Calculated properties

LaPtAs (space group P63/mmc), neutral As vacancy, 36-atom cell; hybrid DFT (HSE06); average DOS within approximately ±0.4 eV of the Fermi level 0.240 states/eV per atom
tetragonal Sc2RuCo (space group P4/mmm), substitutional Ni impurity at the Co site (NiCo), 1 in 8; DFT (PBEsol); average DOS within approximately ±0.4 eV of the Fermi level 0.690 states/eV per atom
orthorhombic Sc3PtC (space group Imma), neutral Sc vacancy (VSc) (13-fold site), 30-atom cell; BEEF-vdW (remark: doubtful: a label or description may not fit the structure that was computed); average DOS within approximately ±0.4 eV of the Fermi level 0.786 states/eV per atom
ScPdNi4 (space group F-43m), neutral Pd-on-Ni antisite, 24-atom cell; r²SCAN+rVV10; average DOS within approximately ±0.4 eV of the Fermi level 1.095 states/eV per atom